DFT results

We ran HSE06 on r2SCAN geometries on an O atom (bonded to 2 In and 2 Zn at 2.02 to 2.19 Å) in a-In–Ga–Zn–O with cation ratio In:Ga:Zn = 2:2:1 (quenched, defect-free, sample ID 8) (remark: such values missed their lab check; a learned potential made the glass) and found that its ¹⁷O quadrupole coupling constant (C_Q) is 1.55 MHz.

When the gas-phase reaction Ta(NtBu)(NEt2)3 → Ta(NtBu)(NHEt)(NEt2)2 + C2H4 is calculated with transition-state theory on PBE0-D3(BJ) (remark: not checked against measurements), the log10 of the high-pressure-limit unimolecular rate constant k∞ in s⁻¹ at 200 °C is -17.0, the log10 of the high-pressure-limit unimolecular rate constant k∞ in s⁻¹ at 300 °C is -11.7 and the log10 of the high-pressure-limit unimolecular rate constant k∞ in s⁻¹ at 400 °C is -7.9.

When one Ar atom in Nb₂O₅ glass (one amorphous cell, at its Nb6O6 ring bottleneck, nearest atom 1.82 Å from the center in the gas-free matrix, minimum penetrant–matrix distance Ar–O 2.63 Å) is calculated with rev-vdW-DF2 on r2SCAN+rVV10 geometries (remark: not checked against measurements; a learned potential made the glass; bonds of the glass change; the top is approximate, as no saddle converged), the activation energy for permeation, from the gas phase to the top of the easiest path through the glass is 1.92 eV and the activation energy for diffusion, from the most stable site to the top of the easiest path through the glass is 1.74 eV.

We ran r2SCAN on an O atom (bonded to 2 In and 1 Ga at 1.80 to 2.11 Å) in a-InGaZnO₄ at a low density of 5.24 g/cm³ (quenched, defect-free, sample ID 1) (remark: such values missed their lab check; a learned potential made the glass) and found that its ¹⁷O quadrupole coupling constant (C_Q) is 5.24 MHz and its asymmetry parameter η of the electric field gradient tensor is 0.40.

We ran rev-vdW-DF2 on an ordered monolayer of the alkyne C6H10 (R-C≡CH → RCC* + ½ H2, R = butyl) on bare TiN(100) surface (packing density 3.2 molecules/nm², 2 per supercell) (remark: not checked against measurements) and found that its energy change per molecule on reaction of the gas with the uncoated surface (negative if energy is released) is -0.67 eV, its grafting energy per unit area from the vapour onto the ungrafted surface (negative = favourable) is -2.1 eV/nm² and its substrate workfunction (WF) before SAM deposition is 3.19 eV.

When the gas-phase dissociation HfCp(NH2)⁻ → HfCp + NH2⁻ is calculated with ωB97M-V//ωB97X-D3(BJ) (remark: not checked against measurements), the ΔE of dissociation at 0 K is 4.06 eV.

When Mg replacing Si (Mg_Si) in 4H-SiC (P6₃mc) (4H, q = -2, Si site (4 × C at 1.88–1.89 Å)) is calculated with r2SCAN, the mean Bader charge per atom for 4 C atoms lying 2.1 Å from the defect center is -2.76 e and the mean Bader charge per atom for 11 Si atoms lying 3.1 Å from the defect center is 2.74 e.

When an extra Ru atom in amorphous HfAl2O5 (charge +2, mean over cells) is calculated with PBEsol on r2SCAN geometries (remark: not checked against measurements; a learned potential made the glass; an electronic state is unsure), the diffusion barrier for 10 Å of travel starting at the global-minimum site is 3.54 eV.

When CH₂CO* dissociation into CH₂* and CO* on Mo(321) is calculated with harmonic transition-state theory on RPBE//rev-vdW-DF2, the base-10 logarithm of the forward reaction rate constant in s⁻¹ at 200 °C is 5.4, the base-10 logarithm of the forward reaction rate constant in s⁻¹ at 300 °C is 6.8, the base-10 logarithm of the forward reaction rate constant in s⁻¹ at 400 °C is 7.8, the lg(k_rev/s⁻¹) at 300 °C, site-normalised, unit coverages is 3.6 and the log10 of the reactive sticking probability at 300 °C is 0.0.

When Ge diffusion along the Σ5 (210)[001] symmetric tilt grain boundary in fcc Cu is calculated with PBEsol (remark: the same calculation in r2SCAN missed its lab check), the energy of Ge in the substitutional position above its ground-state configuration there is 0.00 eV, the energy of substitutional Ge paired with an Cu-site vacancy, relative to the lowest-energy Ge state there is 0.42 eV and the Ge interstitial(cy) energy relative to the Ge ground-state configuration there is 0.29 eV.

We ran ωB97M-V//r2SCAN+rVV10 on the reaction [C6H4N3]* + HfCp(NMe2)3 → NMe2* + [C6H4N3]Hf(C5H5)(NMe2)2 (HfCp(NMe2)3 = (cyclopentadienyl)tris(dimethylamido)hafnium) at a full inhibitor layer of benzotriazole (bound by benzotriazole + OH* → C6H4N3* + H2O; 2.1 per nm²) on amorphous SiO2 with 4.1 OH per nm² (1.45 nm² cell) (remark: not checked against measurements; one patch of a glass that a learned potential made; the separated products may be too high; the slab has a lower form) and found that its reaction energy to the fully separated products, referenced to the separated reactants is -0.53 eV.

When a two-atom system of uncharged S and Cr in free space (lowest state found, E(AB) − E(A) − E(B)) is calculated with scalar-relativistic r2SCAN (remark: not checked against measurements), the interaction energy at a separation of 1.1 Å is 40.73 eV, the interaction energy at a separation of 1.2 Å is 25.74 eV, the interaction energy at a separation of 1.3 Å is 15.45 eV, the interaction energy at a separation of 1.4 Å is 8.604 eV, the interaction energy at a separation of 1.5 Å is 3.896 eV and the interaction energy at a separation of 1.6 Å is 0.781 eV.

We ran r2SCAN on diffusion of the Mo self-interstitial along the coincidence interface of tetragonal MoSi2(110) with TiN(001) (periodic interface cell with 6:12 surface cells, 1.7° between the lattices, TiN strain 2.7% × -3.8%) (remark: this method missed its lab check; an idealized interface; the defect's lowest form includes an antisite, and might come apart) and found that its energy change on moving the defect from bulk MoSi₂ to the boundary (negative if energetically favourable) is -6.86 eV.

When the reaction Ir(acac)(CO)2* + O* → Ir(CH3C(O)CC(CH3)O)(CO)2* + OH* on Ir(111) precovered with 5.0 O per nm² (1.61 nm² cell, acac: acetylacetonate) is calculated with harmonic transition-state theory on optB88-vdW//rev-vdW-DF2 (remark: the same calculation in rev-vdW-DF2 missed its lab check on clean surfaces' barriers; may be too fast, as any rise to the separated fragments isn't counted), the log10 k_fwd (s⁻¹ per site, unit coverages) at 200 °C is -6.6, the log10 k_fwd (s⁻¹ per site, unit coverages) at 300 °C is -3.4 and the log10 k_fwd (s⁻¹ per site, unit coverages) at 400 °C is -1.1.

We ran transition-state theory on rev-vdW-DF2//r2SCAN+rVV10 on the reaction SiH3(NiPr2) → SiH2(NiPr2)* + H* (SiH3(NiPr2) = (diisopropylamino)silane) at a full inhibitor layer of aniline (bound by aniline → C6H6N* + ½ H2; 2.0 per nm²), less one molecule per cell, on pristine W(110) (A = 1.48 nm², P = 10 Pa) (remark: not checked against measurements; other bonds change too; with estimated vibrations) and found that its log10(r_net / s⁻¹) per site at 150 °C, competing reactions neglected is 4.3, its log10(r_net / s⁻¹) per site at 250 °C, competing reactions neglected is 4.3 and its log10(r_net / s⁻¹) per site at 350 °C, competing reactions neglected is 4.3.

When the gas-phase oxidative addition IrCl(CO)2 + H2 → IrH2Cl(CO)2 is calculated with ωB97X-D3(BJ), the atomic charge of Ir in the first reactant from Hirshfeld population analysis is 0.11 e, the d(H–H) of the reacting bond in the second reactant is 0.76 angstrom and the bond order (Mayer) of the second reactant's H-H bond involved in the reaction is 1.00.